{"compound": "rhombohedral F2O12Sr3Ta4", "space_group": "R-3m", "method": "r2SCAN", "G [GPa]": 97.8, "Young's modulus [GPa]": 240, "Poisson's ratio ν": 0.22, "mass density [g/cm3]": 6.86, "bulk modulus [GPa]": 145, "universal anisotropy index A^U": 0.14}
{"compound": "orthorhombic Br4InNa", "space_group": "P2_12_12_1", "method": "r2SCAN+rVV10", "formation enthalpy [eV/atom]": -1.2}
{"compound": "orthorhombic CuGdSSrTe2", "space_group": "Cmcm", "method": "HSE06", "calculated bandgap [eV]": 1.1}
{"compound": "Cu4Al3", "space_group": "R-3", "method": "r2SCAN", "lightness (L*)": 85, "CIE 1976 a* coordinate": 0.00, "CIELAB yellow-blue coordinate b*": -2, "CIELAB chroma C*": 2}
{"compound": "triclinic C18H15CrNO3", "space_group": "P-1", "method": "r2SCAN+rVV10 shifted to the HSE06 gap", "n∞": 1.84, "high-frequency relative permittivity": 3.39, "optical constant n at 589 nm": 1.90, "optical anisotropy Δn in the long-wavelength limit": 0.155, "double refraction for 589 nm light": 0.193, "Abbe number Vd": 19}
{"compound": "tetragonal CdN2Se2Th2", "space_group": "P4_2/nmc", "method": "r2SCAN shifted to the HSE06 gap", "n∞": 2.69, "high-frequency relative permittivity": 7.26, "optical constant n at 589 nm": 2.92, "optical anisotropy Δn in the long-wavelength limit": 0.041, "double refraction for 589 nm light": 0.069, "direct optical absorption onset E_onset at 1 μm⁻¹ [eV]": 2.47}
{"compound": "tetragonal CuGa2Pd6", "space_group": "P4_2/mnm", "method": "r2SCAN", "per-atom electron population of the occupied Ga(4p) states": 2.1, "barycentre of the filled part of the Ga 4p band referenced to the Fermi energy [eV]": -3.89}
{"compound": "orthorhombic AgBrCl3Rb2", "space_group": "Amm2", "method": "r2SCAN+rVV10", "nearest-neighbour Ag–Cl distance [Å]": 2.44, "nearest-neighbour Ag–Br distance [Å]": 2.56, "nearest-neighbour Rb–Cl distance [Å]": 3.32}
{"compound": "monoclinic Cl6PaV", "space_group": "C2/m", "method": "HSE06", "calculated bandgap [eV]": 3.2}
{"compound": "CuZn2MnSe4", "space_group": "I-42m", "method": "r2SCAN", "calculated band gap of the insulating spin channel [eV]": 2.20}
{"compound": "monoclinic Pd8SeSn2", "space_group": "C2/m", "method": "r2SCAN", "nearest-neighbour Pd–Se distance [Å]": 2.42, "nearest-neighbour Pd–Sn distance [Å]": 2.72}
{"compound": "triclinic C24H18N4O6PdS2", "space_group": "P-1", "method": "HSE06", "calculated smallest direct gap [eV]": 4.29, "calculated fundamental gap including spin–orbit effects [eV]": 4.28}